formula & symmetry & case & method & remark & result & measured \\
\hline
pyrite-type magnesium peroxide & - & - & r²SCAN & - & electron band mass 2.02 m_0 & - \\
UFe3B2 & P6/mmm & - & GGA-PBEsol & - & lowest q = 0 optical phonon frequency ν_opt (minus sign if imaginary) 24.82 cm^-1 & - \\
TaCo₄Cu & F4̄3m & - & GGA-PBEsol & - & DOS within ~0.2 eV of E_F 1.341 states/eV per atom; spin polarisation in the vicinity of the Fermi level -53.23 %; Hill shear modulus 102.1 GPa; isotropic Young's modulus in the Voigt–Reuss–Hill (VRH) scheme 268.8 GPa; second-order elastic constant C11 366.3 GPa; second-order elastic constant C12 181.6 GPa & - \\
CrGaBr₂F & P4/mmm & AFM, alternating (001) planes & PBEsol+SOC & - & DOS within ~0.4 eV of E_F 0.152 states/eV per atom; maximum spin magnetic moment on a single atom 3.571 μ_B; maximum absolute site-resolved orbital moment m_orb 0.003 μ_B; E − E(FM start) -37.13 meV per Cr atom & - \\
LaCoZn6 & P4/mmm & - & PBEsol+DMFT & not the ground state & maximum long-time d-shell magnetic moment in the paramagnetic phase 0.534 μ_B; max. d-shell μ_inst 1.379 μ_B; quasiparticle mass enhancement 1.321 & - \\
ZnGeP₂ (ZGP) & R3m & - & GGA-PBEsol & - & ΔH_f -0.1 eV atom⁻¹ & ZnGeP2 (I-42d): formation enthalpy = -96.7 kJ/mol, or -0.251 eV/atom \\
HfTi₃C₂N₂ & R3̄m & - & PET-OMat-S (machine-learned potential) & without LO-TO splitting & highest optical phonon frequency at Γ 703 cm^-1 & - \\
VNi₂Te₆ & C2/m & pressurized to 6 GPa & HSE06+D3(BJ) & - & magnetic moment 0.2 Bohr magnetons per atom & - \\
Pb₂H₂Cl₄ & P2₁/c & - & rVV10 & - & lowest q = 0 optical phonon frequency ν_opt (minus sign if imaginary) 26.04 cm^-1 & - \\
AsCl₅ (arsenic pentachloride) & C2/m & pressurized to 2 GPa & HSE06+D3 & - & volume 25 Å3/atom & - \\
HfIrSi & Pnma & - & optB88-vdW & - & calculated band gap 0.0 eV & band gap = 0 eV (C37 (Co2Si type), a metal, no gap) \\
ScZr₃Cu₄ & I4/mmm & I4/mmm-ordered, unlike-pair fraction 42% & GGA-PBEsol & - & volume 17 Å3/atom & - \\
ordered Mg₀.₅Zn₀.₅O & Pm & - & r²SCAN & - & relative energy E_rel (reference: Pna21 structure) 0.77 meV per atom & - \\
Mg₄Sn₃ & Immm & pressurized to 2 GPa & r²SCAN+SOC & - & DOS within ~0.2 eV of E_F 0.360 states/eV per atom & - \\
Pd₂Pb & P6₃/mmc & -1% equibiaxial strain in (0001) & r²SCAN & - & a-axis lattice constant 4.613 Å; c 5.800 Å; ρ 13.05 g/cc; nearest-neighbor distance averaged over all atoms 2.742 Å; d_min(Pd–first shell) 2.663 Å; longest center-to-vertex distance in the Pd coordination polyhedron 3.033 Å & - \\
WRu₂Pt & Amm2 & - & HSE & doubtful: it includes the strain energy of another functional's geometry & ΔH_f -0.1 eV atom⁻¹ & - \\